DFT results

Sr3RuN3 in Cmcm, orthorhombic by r2SCAN meta-GGA => energy above hull 0.0 meV/atom, cohesive energy 4.44 eV/atom, density 5.25 g/cm³